Computed values

Within DFT-HSE06, rhombohedral Y2Th2UO10 [R-3m, rhombohedral] is found to have a theoretical E_gap of 3.0 eV.

monoclinic LiGeSeS [C2/m, monoclinic] was studied in DFT-HSE06, where its theoretical smallest direct band-gap energy E_g,dir equals 1.71 eV and its theoretical E_g (with SOC) equals 1.64 eV.

Within DFT-PBEsol, ε-titanium monoxide is found to have a net magnetic moment μ of 0.0 μB/atom.

Within DFT-HSE06, orthorhombic Sr2Mn2O4Se [Pnma, orthorhombic] is found to have a volume per atom of 17 Å³ per atom.

Within DFT-r2SCAN, orthorhombic ordered ZrGe0.5Si1.5 [Amm2, orthorhombic] is found to have a bulk modulus K of 126 GPa.

Within DFT-r2SCAN, tetragonal Cr5C4 [I4/m, tetragonal] is found to have a volume per atom of 10 Å³ per atom.

The (010) surface of ZnFe7Si4O16 [P21/c] was studied in r²SCAN+U, where its energy of adsorption of H2O at a metal or metalloid ion site equals -1.07 eV, its energy of adsorption of NH3 at a metal or metalloid ion site equals -1.28 eV and its adsorption energy difference (H2O minus NH3) at a metal or metalloid cation site equals 0.21 eV.

Within DFT-HSE06, tetragonal Mg5Bi2Te2 [I-42d, tetragonal] is found to have a theoretical E_gap of 1.6 eV.